We ran DFT (r2SCAN) on ζ-diniobium pentoxide and found that its a-axis lattice thermal conductivity at 600 K (r2SCAN, phonon BTE) is 3.71 W m-1 K-1, its lattice thermal conductivity along the b axis at 600 K (BTE, r2SCAN) is 3.81 W m-1 K-1, its lattice thermal conductivity along the c axis at 600 K (BTE, r2SCAN) is 4.31 W m-1 K-1, its thermal-conductivity-weighted median phonon mean free path at 600 K from r2SCAN BTE calculations is 11.2 nm, its lattice contribution to the thermal conductivity at 600 K (directional average, single isotope per element, r2SCAN + BTE) is 3.83 W m-1 K-1 and its four-phonon scattering fraction for heat-carrying modes at 600 K from the Boltzmann transport equation with r2SCAN is 10.3 %.